DFT results

Formula & Space group & Case & Method & Remark & Result \\
\hline
Y$_{2}$IrRh & P4/mmm, No. 123 & neutral Y antisite on the Ir site (Y$_{\mathrm{Ir}}$), 32-atom simulation cell, with respect to the elemental phases & mBEEF & doubtful: it includes the strain energy of another functional's geometry & defect formation energy 2.6 eV \\
LiCrSe$_{2}$(11$\bar{2}$0) surface & R$\bar{3}$m, No. 166 & slab thickness = 14.6 Å & DFT (r2SCAN) & - & net spin moment 0.8 μ_B/atom \\
ordered In$_{0.5}$Ga$_{0.5}$S(010) surface & P2$_{1}$/m, No. 11 & slab thickness = 9.2 Å & DFT (PBEsol) & - & surface energy per unit area 0.3 J/m^2 \\
PdSe2 & Pa-3 & - & DFT (PBEsol) & doubtful: differences from other cells or methods may come from unequal k-meshes, smearings or other settings & G$_{Hill}$ 24.08 GPa; E$_{Hill}$ 66.71 GPa; C11 123.2 GPa; C12 83.76 GPa; C44 27.51 GPa \\
TiFePt$_{2}$(100) surface & I4/mmm, No. 139 & slab thickness = 3.8 Å & DFT (r2SCAN) & doubtful & surface energy per unit area 2.4 J/m^2 \\
ZrAu$_{3}$ & Pmmn, No. 59 & neutral Au vacancy (V$_{\mathrm{Au}}$) (site 1 of 2), 32-atom supercell & hybrid DFT (HSE06) & - & density of electronic states g(E) within roughly 0.4 eV on either side of the Fermi level 0.388 states/eV per atom \\
TaPd$_{8}$(100) surface & I4/mmm, No. 139 & slab thickness = 16.5 Å & BLYP & - & density of electronic states g(E) within roughly 0.2 eV on either side of the Fermi level 0.826 states/eV per atom \\
rhombohedral arsenic(III) telluride & - & Cr substituting for Te (Cr$_{\mathrm{Te}}$) (3-fold site), 1/21 substitution & SOGGA & doubtful: the moment doesn't fit the electron count, so bands are partly filled on this k-mesh & net spin magnetization integrated over the cell 3.193 μ_B; highest spin magnetic moment among all atomic sites 3.156 μ_B \\
Ga3NAs2 & Pmm2 & neutral As vacancy (site 1 of 3), 24-atom cell & DFT (r2SCAN) & - & mean radial displacement of the defect's first coordination shell (positive outward) -0.244 angstrom; largest displacement magnitude among host-lattice atoms 0.715 angstrom \\
La$_{6}$PSb$_{5}$(010) surface & C2/m, No. 12 & slab thickness = 20.3 Å & r2SCAN+SOC & doubtful: it includes the strain energy of another functional's geometry & surface energy per unit area 1.0 J/m^2 \\
RbScHgBr$_{6}$(11$\bar{2}$0) surface & P312, No. 149 & slab thickness = 3.5 Å & HSEsol & - & electron affinity 3.3 eV \\
Sc$_{2}$Pd$_{8}$Te & P4/mmm, No. 123 & - & hybrid DFT (HSE06) & - & density of electronic states g(E) within roughly 0.4 eV on either side of the Fermi level 0.210 states/eV per atom \\
SrOs2O6 & P-31m & (10-11) surface, 6.8 Å film & vdW-DF3-opt2 & - & calculated E$_{g}$ (direct) 0.174 eV \\
Ti$_{3}$Ta$_{2}$Nb$_{2}$Ru$_{7}$ & Pm, No. 6 & neutral Ru vacancy (V$_{\mathrm{Ru}}$) (site 3 of 7), 28-atom simulation cell, with respect to the elemental phases & BEEF-vdW & doubtful: it includes the strain energy of another functional's geometry & defect formation energy 2.2 eV \\
WCrO$_{4}$(010) surface & Cmmm, No. 65 & slab thickness = 10.0 Å & hybrid DFT (HSE06) & not the ground state & density of electronic states g(E) within roughly 0.2 eV on either side of the Fermi level 0.144 states/eV per atom; spin polarization P close to the Fermi level 82.12 %; highest spin magnetic moment among all atomic sites 2.705 μ_B \\
Sr2RhPt3Si4 & P-4m2 & neutral Pt vacancy (4-fold site), 30-atom cell & hybrid DFT (HSE06) & - & density of electronic states g(E) within roughly 0.4 eV on either side of the Fermi level 0.372 states/eV per atom \\